First-principles data

ZrO2: monoclinic ZrO2 with 2 O, 1 Si and 1 H added, and 1 Zr removed, in charge state −1, structure 015c2c
functional: our DFT code (PBEsol)
E_rel (start = 0): -1.74 eV

NaInI2 in R-3m
functional: HSE
calculated electronic band gap: 2.67 eV

+0.4%-strained Ir/Co3/Pt1/Cu2 multilayer
functional: GGA-PBEsol
combined strain energy of the magnetic and cap layers: 2.49 J/m²

BN: monolayer hexagonal BN with 2 B removed, structure 9525e9
functional: r²SCAN
E_rel (start = 0): -1.45 eV

TlAlO2 in R32
functional: HSE
calculated minimum direct band gap: 3.77 eV

2H-BP (thickness 10 µm, doping 2e15 cm⁻³)
functional: VASP (PBE)
breakdown voltage (BV): 621 V
peak field E_pk at the breakdown voltage: 0.822 MV/cm
field at which the electron impact ionization coefficient reaches 10⁴ cm⁻¹: 1.13 MV/cm

SrPd in Pm-3m
functional: GGA-PBE
calculated electronic band gap: 0.00 eV

Br–Si(O)(O)–O–Si–NH2 dimers at +0.5% strain
functional: Quantum ESPRESSO (PBE, equivalent core)
O 1s core-level shift: -0.06 eV
shift in 2p binding energy of the Si atom on the right: 1.62 eV

TlSnF3 in R3c
functional: optB86b-vdW
magnetic moment: 0.00 μB per atom

PbAlF5 in P2/c
functional: an optimally tuned hybrid (PBE-based)
tuned short-range exact-exchange admixture: 42.3 %
quadratic spread of the Wannier function used to tune the functional: 0.64 Å²

20-µm-thick 3C-AlGaN2 drift layer with a doping concentration of 2.5 × 10¹⁶ cm⁻³
functional: GGA-PBEsol
mixing enthalpy ΔH_mix relative to the binaries: 16.0 meV atom⁻¹

B1 cadmium oxide
functional: GGA-PBE
density ρ: 7.87 g/cc
energy relative to the most stable decomposition products: -620 meV atom⁻¹
E_coh: 2.94 eV atom⁻¹
density of states at the Fermi level: 0.05 per eV per atom
experiment: density 8.192 g/cm³ (cubic), cohesive energy 147.5 kcal/mol (rock salt)

NaCl-type zirconium monoarsenide
functional: r²SCAN
formation energy from the elements: -1.27 eV atom⁻¹

Li2BeO2 in I-42d
functional: r²SCAN
formation energy from the elements: -2.39 eV atom⁻¹

CoNbO4 in C2/m
functional: r²SCAN+rVV10
formation energy from the elements: -2.23 eV atom⁻¹

potassium tetrafluorogallate in P4/mmm
functional: r²SCAN
magnetic moment: 0.00 μB per atom

La2Fe(101) slab in P4_2/mnm, ISPIN = 1
functional: GGA-PBE
E_vac − E_F: 2.60 eV

Pt2Mo-type MoNi2(010) slab, ISPIN = 1
functional: r²SCAN
E_vac − E_F: 5.15 eV

Cs2Al2Si3O10 in Fdd2
functional: r²SCAN
density ρ: 3.35 g/cc
energy relative to the most stable decomposition products: 12 meV atom⁻¹
E_coh: 6.04 eV atom⁻¹

NaAs4O6Br in R3m, (10-17) surface
functional: band alignment in G0W0 (on r²SCAN's bands)
G0W0 ionization potential: 7.88 eV
electron affinity χ of the lowest-energy surface from G_0W_0: 2.46 eV

AgPt7O16 in P-1
functional: r²SCAN
calculated electronic band gap: 0.00 eV

BeNiF6 in P-1
functional: HSE
calculated minimum direct band gap: 3.36 eV

sodium-doped ZnTe with a dopant concentration of 10^20.7 cm⁻³, annealed at 500 °C after growth at 1000 °C, an anion share of 1 and a hydrogen partial pressure of 10^−1 bar
functional: VASP (PBEsol with hybrid band edges)
log₁₀ of the hole density in cm⁻³: 18.29
acceptor transition level relative to the VBM: 0.0447 eV

sodium-doped SnO with a dopant concentration of 10^18.85 cm⁻³, annealed at 275 °C after growth at 450 °C, an anion share of 1 and a hydrogen partial pressure of 10^−2.5 bar
functional: our DFT code (r²SCAN)
remark: hydrogen from H2 or its compound with the anion, whichever gives it the lower chemical potential; an upper limit
log₁₀ of the concentration of compensating charges in cm⁻³: 12

Pr2FeCoSi6 in Cm
functional: r²SCAN
average volume per atom: 16.5 A^3/atom

delafossite CuAlO2 in R-3m
functional: r²SCAN
density ρ: 5.14 g/cc
energy relative to the most stable decomposition products: -30 meV atom⁻¹
E_coh: 5.58 eV atom⁻¹
experiment: density 5.104 g/cm³ (rhombohedral, X-ray)

potassium pentafluorotellurate in Pnma
functional: HSE
calculated minimum direct band gap: 7.00 eV
calculated E_g (with SOC): 6.81 eV

LaCBr in C2/m
functional: r²SCAN+rVV10
density ρ: 5.07 g/cc
energy relative to the most stable decomposition products: 24 meV atom⁻¹
E_coh: 5.79 eV atom⁻¹
density of states at the Fermi level: 0.37 per eV per atom

ThRhSbP in P4/nmm, (101) surface
functional: PET-MAD, on structures that it relaxed and DFT didn't
remark: on (101), nearest to Sb and Th
MLIP energy of adjacent coadsorbed N2 fragments (MLIP-relaxed structures): 0.08 eV

Al2H3F3 in R32
functional: r²SCAN
calculated electronic band gap: 4.89 eV

La2PBr2 in R-3m
functional: vdW-DF3-opt2
density ρ: 5.04 g/cc
energy relative to the most stable decomposition products: -15 meV atom⁻¹
density of states at the Fermi level: 0.35 per eV per atom

Li2AlON in R3m
functional: r²SCAN
magnetic moment: 0.00 μB per atom